DFT results

[CCSD(T) with measured sublimation enthalpies] reaction Ir(Me-amd)(CO)2(g) + 1/2 H2O2(g) → Ir(s) + CH3NC(CH3)NCH2(g) + 2 CO(g) + H2O(g), Me-amd: N,N'-dimethylacetamidinate: ΔrH(298 K) = 0.19 eV
[PBEsol + transition-state theory with r²SCAN vibrations] TiSi2 (Fddd, orthorhombic), paired Ti and Si vacancies, a shortest, b intermediate, c longest (remark: the same calculation in r2SCAN missed its lab check on diffusion in compounds; a lower path may exist): log10 Dd ∥ c (defect diffusivity in cm²/s, T = 300 °C) = -14.9
[LAK on r²SCAN geometries] amorphous InGaZnO4 of low density (4.75 g/cm³), Ga atom (bonded to 5 O at 1.85 to 2.00 Å), defect-free, quenched sample 1 (remark: such values missed their lab check; a learned potential made the glass): nuclear quadrupole coupling constant C_Q of ⁷¹Ga = 17.2 MHz
[transition-state theory on ωB97M-V//r²SCAN+rVV10] a-Al2O3 with a surface OH coverage of 7.2 per nm², reaction O-H* + MoO2Cl2 → O-MoO2Cl* + HCl at a full inhibitor layer of 1,2,4-triazole (bound by triazole + OH* → C2H2N3* + H2O; 2.7 per nm²), less one molecule per cell,, surface cell area 1.11 nm², p = 10 Pa (remark: not checked against measurements; one patch of a glass that a learned potential made; the slab has a lower form; with estimated vibrations): Arrhenius activation energy of the reaction from the adsorbed state at 400 °C = 0.77 eV, log10 of the first-order rate constant for reaction of the adsorbed species, in s⁻¹, at 400 °C = 7.4, log10 of the reactive sticking probability at 400 °C = 0.0
[HSE06+rVV10 on r²SCAN+rVV10 geometries] one Li atom on free-standing monolayer 1H-MoS2 with O in place of one S of the upper face (remark: the same calculation in r2SCAN+rVV10 missed its lab check): depth of the deepest binding site below the free-atom energy (positive if bound) = 2.37 eV, transition-state energy relative to the isolated atom, for passage through the sheet = 2.32 eV, lowest-energy-site energy with respect to an adatom on the pristine monolayer = -0.44 eV, relative energy of the pass-through transition state (zero: adatom on pristine sheet) = 4.24 eV
[harmonic transition-state theory on RPBE//rev-vdW-DF2] the reaction CHCHC(O)CHCC* + O* → CCHC(O)CHCC* + OH* on Rh(211): log10 of the forward rate constant in s⁻¹ at 200 °C, per site at unit coverages = -3.2, log10 of the forward rate constant in s⁻¹ at 300 °C, per site at unit coverages = -0.4, log10 of the forward rate constant in s⁻¹ at 400 °C, per site at unit coverages = 1.6, base-10 logarithm of the per-site reverse rate constant in s⁻¹ at 300 °C and unit coverages = -5.5
[transition-state theory on HSE06-D3(BJ)//r²SCAN+rVV10] a-SiO2 with a surface OH coverage of 4.1 per nm², reaction [C5H9O2]* + Ru(tmm)(CO)3 → [C5H9O2]Ru(tmm)(CO)2* + CO (Ru(tmm)(CO)3 = tricarbonyl(trimethylenemethane)ruthenium) at a full inhibitor layer of pivalic acid (bound by tBuCOOH + OH* → C5H9O2* + H2O; 2.8 per nm²), surface cell area 1.45 nm², p = 10 Pa (remark: not checked against measurements; an unconfirmed saddle; one patch of a glass that a learned potential made; the slab has a lower form; with estimated vibrations): common logarithm of the net per-site reaction rate in s⁻¹ at 150 °C, competition from other reactions ignored = -20.2, common logarithm of the net per-site reaction rate in s⁻¹ at 250 °C, competition from other reactions ignored = -16.7, common logarithm of the net per-site reaction rate in s⁻¹ at 350 °C, competition from other reactions ignored = -14.3
[harmonic transition-state theory on rev-vdW-DF2] AlCl3I* → AlCl2I* + Cl* on the Al-terminated Al3Ta(110) surface (remark: this method missed its lab check on barriers): log₁₀ of the forward rate constant kf (s⁻¹) at 200 °C = 5.4, log₁₀ of the forward rate constant kf (s⁻¹) at 300 °C = 6.7, log₁₀ of the forward rate constant kf (s⁻¹) at 400 °C = 7.6, base-10 logarithm of the per-site reverse rate constant in s⁻¹ at 300 °C and unit coverages = -0.6
[HISS] interstitial N2 in a-InGaZnO with In:Ga:Zn = 1:2:1, at a void-edge site hosting molecular N2 at q = 0, neither N coordinated to a metal, EF = EC, N2 gas reference (remark: a learned potential made the glass; not checked against measurements; without dispersion; one site in one model): E_f (q = 0) = 0.92 eV
[rev-vdW-DF2] otherwise H-covered Ge(001)-2×1, with its top layer of Si, band of the twist of SiH2 bonded to two Ge (one mode per cell) at the reacting site before the step Cl* + H* → HCl(g) (with both atoms from the first of two neighbouring top atoms that aren't dimerised (SiH-Cl and SiH-H); each site atom also has an outer H), supercell cross-section 2.6 nm² (remark: not checked against measurements): infrared band strength per cell for out-of-plane polarisation = 0.0 km/mol
[PBEsol + Landauer transport] Rh/TaN/Rh via interface, fcc Rh(111) on both sides, with 15 atomic planes of Ta-terminated rock-salt TaN(111), layers given from bottom to top, coincidence supercell of 4:3:4 surface cells, strain ≤ 0.1%, close-packed directions rotated by 30° then 30° from one crystal to the next, leads in twin orientation (remark: the same calculation in r2SCAN missed its lab check on sharp joins of pure metals; an idealized interface; a lower structure may exist): RA product = 1.73 fΩ m², mean probability of electron backscattering at the interface = 79.3 %, Landauer–Büttiker conductance per unit area = 0.4571 ×10¹⁵ S/m²
[HSE] zinc-blende GaP (F-43m), Si on P's site (remark: not checked against measurements): (−/0) charge transition level above the VBM = 0.33 eV, (−/0) charge transition level below the CBM = 1.93 eV; vs lab value: GaP (F-43m): defect level above the valence band = 0.204 eV (for Si, acceptor, luminescence); GaP (zincblende, F-43m): defect level above the valence band = 0.21 eV (for Si, shallow acceptor, P site)
[r²SCAN] InAs (F-43m) with Cd on 1.56% of the In sites (2.8×10²⁰ cm⁻³), periodic array of neutral dopants, at the undoped r2SCAN+rVV10 lattice, no spin-orbit coupling (remark: the same calculation in HSE06 missed its lab check): computed doping-induced band gap change between the host-like band edges = -0.009 eV
[RPBE] N segregated to the coincidence interface between Ru(0001) and Si-terminated 3C-SiC(111), interfacial solute density of one atom per 0.76 nm², 4:3 surface cells in coincidence at 30°, SiC side strained by 1.4% and 1.4% (remark: not checked against measurements; an idealized interface, with no sites tried inside the SiC): min E_seg vs. interstitial solute in bulk Ru (E_seg < 0: segregation favored) = -1.79 eV
[B3LYP-D4/C-PCM with 12 explicit outer waters] [Co(NH3)4(H2O)2]²⁺(aq), oct., spin mult. 4: average Co–N(NH₃) bond distance = 2.162 Å, mean Co–O(H2O) bond length = 2.236 Å, number of H-bonds donated by the solute to the outer waters = 8, number of H-bonds accepted by the solute from the outer waters = 2
[rev-vdW-DF2] Si3H8 adsorbate on the Si termination of hexagonal MoSi2(10-11) (remark: this method missed its lab check): adsorbate binding energy (negative = attractive) = -0.52 eV, formation energy relative to SiH4(g) and H2(g) = -0.36 eV